Calculated properties

- MgRh4Ge6 (I-42m, tetragonal), neutral N in an interstitial position, 33-atom supercell: DFT-r2SCAN largest displacement of a host atom 0.265 angstrom
- MgAgZn (P-6m2, hexagonal), Li incorporated on the Zn sublattice, substitution level 1/12: DFT-HSE06 mean density of states in a window of roughly ±0.4 eV centred on EF 0.241 states/eV per atom
- GaAl2As3 (Cmc21, orthorhombic), (100)-oriented surface, 12.0 Å thick layer: PBEsol+D3(BJ) electron affinity 3.87 eV
- Nb2Pd4TlGa (Pmmm, orthorhombic): DFT-r2SCAN volume per atom 16.4 Å³ per atom